DFT results

| compound | case | theory | remark | result |
|---|---|---|---|---|
| low-density a-InGaZnO4 (ρ = 5.24 g/cm³) | In atom (bonded to 5 O; 3.43 Å from the defect) at an O vacancy (charge +2; the missing O was bonded to 2 In and 1 Ga; nearest metals In at 2.4 Å, Ga at 2.5 Å, In at 2.6 Å, Ga at 3.2 Å and In at 3.4 Å) | LAK on r2SCAN geometries | such values missed their lab check, which had only other elements; a learned potential made the glass | quadrupole coupling C_Q of ¹¹⁵In 184 MHz |
| gaseous GeCl4(NH3) | name: amminetetrachlorogermanium | ωB97M-V//ωB97X-D3(BJ) | - | Cl 3p share of the extra electron's orbital in the fragmented anion 53 %; Ge 4s share of the extra electron's orbital in the fragmented anion 32 %; Ge 4p share of the extra electron's orbital in the fragmented anion 10 %; root-mean-square radius of the extra electron's orbital in the fragmented anion 2.3 Å |